Task: estimate the mBEEF result for the (11-20) surface of Ru2BiO6 (P-31m) (10.4 Å film).
Answer: electronic density of states near the Fermi level (within about 0.2 eV) 0.716 states/eV per atom

Task: estimate the r2SCAN+SOC result for a (10-10)-oriented surface of Y3Bi2S (P-3m1) (t_film = 14.6 Å) (remark: doubtful).
Answer: electronic density of states near the Fermi level (within about 0.2 eV) 0.434 states/eV per atom

Task: estimate the HSE12s result for a (100)-oriented surface of BaGa2Ge2 (I4/mmm) (t_film = 13.4 Å) (remark: doubtful).
Answer: electronic density of states near the Fermi level (within about 0.2 eV) 0.389 states/eV per atom

Task: estimate the DFT-PBEsol result for the (11-20) surface of RhCoCu2Al6 (P3m1) (6.1 Å film).
Answer: electronic density of states near the Fermi level (within about 0.2 eV) 0.571 states/eV per atom

Task: estimate the r2SCAN+SOC result for a (100)-oriented surface of Ta5Mo (C2/m) (t_film = 9.8 Å).
Answer: electronic density of states near the Fermi level (within about 0.2 eV) 0.932 states/eV per atom

Q: What does DFT-PBEsol give for AgCuTeO (P4/nmm) (remark: doubtful)?
A: The electronic density of states near the Fermi level (within about 0.2 eV) is 0.597 states/eV per atom.

Task: estimate the hybrid DFT (HSE06) result for a (110) film of PdCuZnAl (about 11 Å thick, with Ga for the outermost Al) (remark: doubtful).
Answer: electronic density of states near the Fermi level (within about 0.2 eV) 0.254 states/eV per atom

Task: estimate the DFT-PBEsol result for Rh2Sn3 (P63/mmc).
Answer: electronic density of states near the Fermi level (within about 0.2 eV) 0.376 states/eV per atom

Task: estimate the MS-B86bl result for MnAgAl2 (P4/mmm).
Answer: electronic density of states near the Fermi level (within about 0.2 eV) 0.379 states/eV per atom, average Fermi velocity 5.486 10⁵ m/s, spin polarization P close to the Fermi level 12.90 % and maximum local spin moment 2.656 μB

Q: What does r2SCAN+SOC give for the (001) surface of Ti4MoC4 (I4/m) (8.6 Å film)?
A: The electronic density of states near the Fermi level (within about 0.2 eV) is 0.272 states/eV per atom.

Task: estimate the DFT-PBEsol result for a (010)-oriented surface of Pd5Se4 (P21/c) (t_film = 4.6 Å).
Answer: electronic density of states near the Fermi level (within about 0.2 eV) 0.853 states/eV per atom

Task: estimate the DFT (LDA) result for a (111)-oriented surface of potassium hexabromoiridate(IV) (Fm-3m) (t_film = 11.7 Å).
Answer: electronic density of states near the Fermi level (within about 0.2 eV) 0.994 states/eV per atom

Task: estimate the r2SCAN+SOC result for the (100) surface of Ca2Pd3 (P4/mbm) (10.5 Å film).
Answer: electronic density of states near the Fermi level (within about 0.2 eV) 0.367 states/eV per atom

Q: What does r2SCAN+SOC give for a (101)-oriented surface of Zr4AuGa (P4/mcc) (t_film = 8.4 Å)?
A: The electronic density of states near the Fermi level (within about 0.2 eV) is 0.966 states/eV per atom.

Q: What does DFT-PBEsol give for a (010)-oriented slab of MoCr (thickness ≈ 11 Å, indexed as {110} in the underlying cubic cell)?
A: The electronic density of states near the Fermi level (within about 0.2 eV) is 0.953 states/eV per atom.

Task: estimate the r2SCAN+rVV10 result for Co5Cu2 (R-3m).
Answer: electronic density of states near the Fermi level (within about 0.2 eV) 0.635 states/eV per atom, spin polarization P close to the Fermi level -58.25 % and maximum local spin moment 1.891 μB

Q: What does DFT-PBEsol give for mitrofanovite Pt3Te4 (R-3m)?
A: The electronic density of states near the Fermi level (within about 0.2 eV) is 0.321 states/eV per atom.

Q: What does r2SCAN+rVV10 give for a sheet of GeSbTe3 (P21/m) (2 layers) (remark: doubtful)?
A: The electronic density of states near the Fermi level (within about 0.2 eV) is 0.511 states/eV per atom.

Q: What does r2SCAN+SOC give for a (001)-oriented surface of YAu2 (I4/mmm) (t_film = 17.9 Å)?
A: The electronic density of states near the Fermi level (within about 0.2 eV) is 0.478 states/eV per atom.

Q: What does DFT-PBEsol give for a (100)-oriented surface of BaAg5Zn2 (Immm) (t_film = 10.4 Å)?
A: The electronic density of states near the Fermi level (within about 0.2 eV) is 0.405 states/eV per atom.

Task: estimate the hybrid DFT (HSE06) result for a (100)-oriented surface of CaPt2GaSi (P4/nmm) (t_film = 8.3 Å).
Answer: electronic density of states near the Fermi level (within about 0.2 eV) 0.378 states/eV per atom

Task: estimate the DFT (LDA) result for a (100)-oriented surface of YTiNbIr2 (I-4m2) (t_film = 6.5 Å).
Answer: electronic density of states near the Fermi level (within about 0.2 eV) 1.136 states/eV per atom

Task: estimate the DFT (r2SCAN) result for a (111)-oriented surface of Sc6Si2C (Fm-3m) (t_film = 5.0 Å).
Answer: electronic density of states near the Fermi level (within about 0.2 eV) 1.206 states/eV per atom

Q: What does r2SCAN+rVV10 give for a (010)-oriented surface of Sc6NiZn5 (Cmmm) (t_film = 13.9 Å)?
A: The electronic density of states near the Fermi level (within about 0.2 eV) is 0.645 states/eV per atom.

Q: What does DFT-PBEsol give for a (010) film of CaAuZn2 (about 10 Å thick (on the ordered crystal's own axes))?
A: The electronic density of states near the Fermi level (within about 0.2 eV) is 0.570 states/eV per atom.

Q: What does r2SCAN+SOC give for the (100) surface of Sc3SeS2 (Immm) (5.5 Å film)?
A: The electronic density of states near the Fermi level (within about 0.2 eV) is 0.586 states/eV per atom.

Q: What does hybrid DFT (HSE06) give for the (110) surface of ScNbRuRh (F-43m) (11.2 Å film)?
A: The electronic density of states near the Fermi level (within about 0.2 eV) is 0.439 states/eV per atom.

Task: estimate the DFT-PBEsol result for a (001)-oriented surface of Pt3Cu4 (C2/m) (t_film = 12.2 Å).
Answer: electronic density of states near the Fermi level (within about 0.2 eV) 0.605 states/eV per atom

Q: What does DFT-PBEsol give for a (100)-oriented surface of RhCo5Ni2 (Pmmn) (t_film = 10.1 Å)?
A: The electronic density of states near the Fermi level (within about 0.2 eV) is 0.982 states/eV per atom, the spin polarization P close to the Fermi level is -59.86 % and the maximum local spin moment is 1.870 μB.

Q: What does DFT (LDA) give for CaPt2Ga2 (I4/mmm)?
A: The electronic density of states near the Fermi level (within about 0.2 eV) is 0.439 states/eV per atom.

Q: What does DFT-PBEsol give for a (11-20)-oriented surface of Nb2CuC MAX phase (t_film = 7.8 Å)?
A: The electronic density of states near the Fermi level (within about 0.2 eV) is 0.720 states/eV per atom.

Task: estimate the hybrid DFT (HSE06) result for a (11-20)-oriented surface of SrPt2Si (P6222) (t_film = 4.1 Å).
Answer: electronic density of states near the Fermi level (within about 0.2 eV) 0.276 states/eV per atom